DFT results

Cs₄EuMg₃F₁₂ [R3̄m]; r2SCAN shifted to the HSE06 gap; energy at which direct absorption first reaches 1 per micrometre: 4.30 eV; computed energy difference ΔE (absorption onset minus band gap): 1.20 eV; energy at which direct absorption first reaches 10 per micrometre: 4.56 eV; α_dir(589 nm): 0.00 per μm; maximum theoretical PV efficiency for a 0.5-micrometer-thick absorber (direct absorption only): 0.1 %
Hf₂AuIn [P4/mmm]; r²SCAN; elastic constant C11: 173 GPa; elastic constant C12: 97.2 GPa; elastic constant C13: 102 GPa; elastic constant C33: 181 GPa; elastic constant C44: 80.1 GPa; elastic constant C66: 46.4 GPa
rock-salt TiC [Fm-3m]; HSE06; computed bandgap energy: 0.0 eV
Pd₈Au₂Te [Immm]; r²SCAN; occupation n_5p per Te atom: 3.7; occupied Te 5p band center relative to the Fermi level: -5.48 eV
Mg₆ZnMnO₈ [P4/mmm]; r2SCAN+U; pressure coefficient of the band gap dE_g/dP: 21.0 meV/GPa; computed volumetric deformation potential of the energy gap: -3.51 eV; d ln μ/d ln V of the magnetic moment μ: 0.09; bulk modulus −V(∂P/∂V): 167 GPa
Ca₄GeSb [P4/mmm]; r²SCAN; occupation n_4s per Ge atom: 1.7; occupied Ge 4s band center relative to the Fermi level: -8.29 eV; occupation n_4p per Ge atom: 4.5; occupied Ge 4p band center relative to the Fermi level: -1.91 eV; occupation n_5s per Sb atom: 1.8; occupied Sb 5s band center relative to the Fermi level: -9.90 eV
CsV₃[BP₂O₈(OH)₂]₂·2H₂O [C2/m]; HSE06; magnitude of the largest V magnetic moment within atomic spheres: 1.57 μ_B
Tl₂Cu₂ZrSe₄ [C2/m]; r2SCAN shifted to the HSE06 gap; index of refraction at 589 nm almost perpendicular to the ab-plane: 3.76; RI at 589 nm (along b): 4.06; refractive index for 589 nm light polarised at an angle of 8° to the a-axis: 5.60